Calculated properties

Crystal  Case  Functional  Remark  Thermodynamic threshold (T = 0 K) [eV]
gas-phase electron-impact dissociative ionization Te(SiH3) + e⁻ → Te⁺ + SiH3 + 2e⁻  -  B2GP-PLYP-D3(BJ)//ωB97X-D3(BJ)  not checked against measurements  11.53
dipolar dissociation (DD) channel e⁻ + MoCl6 → Cl⁻ + [MoCl5]⁺ + e⁻ (gas phase)  -  ωB97M-V//ωB97X-D3(BJ)  not checked against measurements  6.80
gas-phase dissociative electron attachment e⁻ + n-C6H14 → nPr⁻ + nPr  parent molecule: hexane  B2GP-PLYP-D3(BJ)//ωB97X-D3(BJ)  not checked against measurements  3.76
gas-phase dissociative ionization e⁻ + NEtMe2 → CH3N(CH2)CH2CH3 + H⁺ + 2 e⁻  parent molecule: ethyldimethylamine  CCSD(T)//ωB97X-D3(BJ)  -  17.53
gas-phase dissociative electron attachment e⁻ + InH2(iPr) → InH(iPr)⁻ + H  -  r2SCAN-D4//ωB97X-D3(BJ)  not checked against measurements  1.56
gas-phase dissociative ionization e⁻ + Hf(NMe2)2 → Hf(NMe2) + NMe2⁺ + 2 e⁻  -  r2SCAN-D4//ωB97X-D3(BJ)  not checked against measurements; a ground state's spin is unsure; the ion is taken intact, though it has a lower isomer  12.30
gas-phase ion-pair formation e⁻ + InH(OMe) → InH⁺ + OCH3⁻ + e⁻  -  B2GP-PLYP-D3(BJ)//ωB97X-D3(BJ)  not checked against measurements  8.28
dissociative electron capture by gaseous MoOCl(OH) to give MoCl(OH) + O⁻  -  CCSD(T)//ωB97X-D3(BJ)  not checked against measurements; some of this molecule's thresholds have a large triples correction  5.42
capture of a free electron by vapor-phase Ni(PF3)2 with dissociation to Ni(PF3)⁻ + PF3  -  r2SCAN-D4//ωB97X-D3(BJ)  not checked against measurements  0.89
gas-phase dissociative electron attachment e⁻ + AsH(iPr) → As(iPr)⁻ + H  -  ωB97M-V//ωB97X-D3(BJ)  not checked against measurements  2.06
gas-phase dissociative electron attachment e⁻ + SnH3(tBu) → SnH2(tBu)⁻ + H  -  PBE0-D3(BJ)//ωB97X-D3(BJ)  not checked against measurements  1.31
gas-phase electron-impact dissociative ionization WCl3Br + e⁻ → Br⁺ + WCl3 + 2e⁻  -  B2GP-PLYP-D3(BJ)//ωB97X-D3(BJ)  not checked against measurements  15.04